Computed values

With r²SCAN+rVV10, we obtain for the 6-cation-layer free-standing (0001) slab of hexagonal wurtzite AlN (P63mc) (bare) (remark: not checked against measurements; includes the effect of the field from its faces' net charge; it may have no barrier to the lower form; only metastable) a surface excess stress per side of the slab, parallel to the 3.10 Å cell axis (negative if compressive) of -3.91 N/m, an excess stress per surface transverse to the 3.10 Å cell edge (positive values tensile) of -3.92 N/m and an excess shear stress abs(σ12) per slab surface (axis 1 along the 3.10 Å lattice vector) of 0.00 N/m.